Simulation summary

SiC in Pmma / r2SCAN+D3(BJ) / average DOS within approximately ±0.2 eV of the Fermi level 0.125 states/eV per atom
TaGe in P6<sub>3</sub>/mmc, at 4 GPa, started as wurtzite / DFT (PBEsol) / average DOS within approximately ±0.2 eV of the Fermi level 0.767 states/eV per atom / avg. Fermi velocity v<sub>F</sub> 4.260 10⁵ m/s / enthalpy relative to the zinc-blende phase -762.8 meV atom⁻¹
Fe<sub>3</sub>CoPdNi in Cm, +1.2% uniaxial strain along [001] / DFT (PBEsol) / average DOS within approximately ±0.2 eV of the Fermi level 0.853 states/eV per atom / spin polarisation near the Fermi level -57.17 % / highest spin magnetic moment among all atomic sites 2.691 μB / elastic strain energy 1.152 meV atom⁻¹ / uniaxial normal stress (compression negative) 2.400 GPa
IrRh2Sn in I4/mmm, +3.6% uniaxial strain along [001], other dimensions held / DFT (PBEsol) / average DOS within approximately ±0.2 eV of the Fermi level 1.228 states/eV per atom / avg. Fermi velocity v<sub>F</sub> 2.160 10⁵ m/s / elastic strain energy 20.36 meV atom⁻¹ / uniaxial normal stress (compression negative) 11.83 GPa
HfWN<sub>2</sub> in P-6m2, +1.2% biaxial strain in the (0001) plane / DFT (PBEsol) / average DOS within approximately ±0.2 eV of the Fermi level 0.357 states/eV per atom / avg. Fermi velocity v<sub>F</sub> 2.778 10⁵ m/s
V2Te3S, sheet / DFT (LDA) / average DOS within approximately ±0.2 eV of the Fermi level 0.833 states/eV per atom / spin polarisation near the Fermi level -13.42 % / highest spin magnetic moment among all atomic sites 0.574 μB
TiSnS<sub>2</sub>Se<sub>2</sub> in P2/m / PBE+D3(BJ) / average DOS within approximately ±0.2 eV of the Fermi level 0.253 states/eV per atom
rock-salt HgS, on the lattice of CdS / DFT (PBE) / average DOS within approximately ±0.2 eV of the Fermi level 0.455 states/eV per atom / avg. Fermi velocity v<sub>F</sub> 5.435 10⁵ m/s